DFT results

RbAgF3 in Pm-3m; DFT (PBEsol); average DOS within approximately ±0.2 eV of the Fermi level 0.273 states/eV per atom
tin silicide Sn₂Si₃ in R3m, in the Ge₂Si₃ lattice; DFT (PBE); average DOS within approximately ±0.2 eV of the Fermi level 0.137 states/eV per atom
lanthanum aluminum nickel oxide La₂AlNiO₆ in P4/mmm, under biaxial strain of +1% in the (001) plane; r2SCAN meta-GGA (remark: doubtful); average DOS within approximately ±0.2 eV of the Fermi level 0.121 states/eV per atom; spin polarization near EF -4.68 %; maximum site-projected spin moment 0.622 Bohr magnetons
Sn₂GeSi₂ in R3m; PW91 (remark: doubtful); average DOS within approximately ±0.2 eV of the Fermi level 0.037 states/eV per atom
tin germanide SnGe in Imm2; optB88-vdW; average DOS within approximately ±0.2 eV of the Fermi level 0.112 states/eV per atom
HgCaGeSb₂ in P-6m2, under biaxial strain of -1.6% in the (0001) plane; DFT (PBEsol); average DOS within approximately ±0.2 eV of the Fermi level 0.507 states/eV per atom
Zn₂Al₃ intermetallic in C2/m, under biaxial strain of -1% in the (100) plane; DFT (PBE); average DOS within approximately ±0.2 eV of the Fermi level 0.354 states/eV per atom
ReNbSSe₃ in P3m1; LAK; average DOS within approximately ±0.2 eV of the Fermi level 0.718 states/eV per atom
zirconium platinum silicide ZrPtSi₂ in Pmn2₁, +3% (001) biaxial strain, out-of-plane dimension fixed; DFT-LDA; average DOS within approximately ±0.2 eV of the Fermi level 0.282 states/eV per atom; energy relative to the unstrained structure 33.28 meV per atom; half-trace of the in-plane stress tensor (compression negative) 10.81 GPa
In₂NSb in Cm, under uniaxial strain of -1.2% in the [100] direction; DFT-LDA (remark: doubtful: the average over energy may be far from the value at the Fermi level itself, and can even change the other way); average DOS within approximately ±0.2 eV of the Fermi level 0.189 states/eV per atom
CoPt₂Ni intermetallic in Pmmm, under biaxial strain of -1.5% in the (100) plane; revPBE; average DOS within approximately ±0.2 eV of the Fermi level 1.127 states/eV per atom; Fermi-surface average of vF 3.241 10⁵ m/s; spin polarization near EF -52.89 %; maximum site-projected spin moment 1.901 Bohr magnetons
rubidium oxide RbO in Fm-3m; DFT-LDA; average DOS within approximately ±0.2 eV of the Fermi level 2.808 states/eV per atom; Fermi-surface average of vF 1.813 10⁵ m/s; total-energy difference E − E_P-62m 639.1 meV per atom
TiW intermetallic in Cmmm; r2SCAN meta-GGA; average DOS within approximately ±0.2 eV of the Fermi level 1.312 states/eV per atom; Fermi-surface average of vF 4.155 10⁵ m/s
InBi in F-43m, -2.4% biaxial strain in the (110) plane; DFT (PBE) (remark: doubtful); average DOS within approximately ±0.2 eV of the Fermi level 0.114 states/eV per atom
Cu in Fm-3m; DFT (PBEsol); average DOS within approximately ±0.2 eV of the Fermi level 0.297 states/eV per atom; Fermi-surface average of vF 10.96 10⁵ m/s; GH 58.55 GPa; E_VRH 157.0 GPa; C11 204.3 GPa; C12 144.6 GPa; vs expt.: shear modulus 44 GPa (fcc), Young's modulus 130 GPa (soft), C11 166.1 GPa (fcc, single crystal, 298 K, adiabatic), C12 121.4 GPa (A1, single crystal, 298 K, adiabatic)
tetragonal Pt₂Si, under uniaxial strain of +3.6% in the [100] direction; r2SCAN meta-GGA; average DOS within approximately ±0.2 eV of the Fermi level 0.260 states/eV per atom; Fermi-surface average of vF 10.18 10⁵ m/s; energy relative to the unstrained structure 9.607 meV per atom; uniaxial tensile stress (negative in compression) 5.771 GPa